Computed values

Compound	Space group	Theory	Average distance d$_{avg}$ from B to the 4 nearest atoms [Å]
InGa2B2N5	P1	r2SCAN	1.639